Calculated properties

With r²SCAN, we obtain for La- and H-doped o-HfO2 (Pca2₁), La on 6.25% of cation sites and H on 3.12% of anion sites (0 GPa, Hf30La2O62H2 quasirandom supercell, single configuration, single domain, 1-axis on the long axis, 3-axis on the polarization vector as defined from cubic fluorite) (remark: not checked against measurements) a stiffness matrix element C44 of 93 GPa, a stiffness matrix element C55 of 83 GPa and a stiffness matrix element C66 of 121 GPa.
Calculations on the polar Pca2₁ phase of Hf0.5Zr0.5O2 with 6.25 cat.% Tb and compensating vacancies on 1.56% of O sites (0 GPa, Hf15Zr15Tb2O63 quasirandom supercell, single configuration, single domain, 1-axis on the long axis, 3-axis on the polarization vector as defined from cubic fluorite) with DFT-LDA (remark: not checked against measurements) yield a stiffness matrix element C44 of 85 GPa, a stiffness matrix element C55 of 85 GPa and a stiffness matrix element C66 of 120 GPa.